{"compound": "MgZn7Se8", "space_group": "F-43m", "system": "Ge on Se's site, an ordered alloy, on the 16e site with 4 Zn neighbours at a mean 2.47 Å", "method": "DFT (r2SCAN)", "remark": "the spin is unsure", "number of unpaired spins in charge state +4": 0.0, "number of unpaired spins in charge state 0": 2, "number of unpaired spins in charge state -1": 1, "number of unpaired spins in charge state -2": 0.0, "local magnetic moment on the Ge atom in charge state 0, within its PAW sphere [μ_B]": 0.49}